DFT results

Calculations on Mo at the (11-21)[1-100] symmetric tilt grain boundary of hcp Ru (solute replacing Ru at 3.2 Å from the GB plane, coverage of 1 atom per 0.84 nm²) with r2SCAN meta-GGA (remark: this method missed its lab check) yield a segregation energy from a substitutional site in bulk Ru (negative if bound) of -0.06 eV.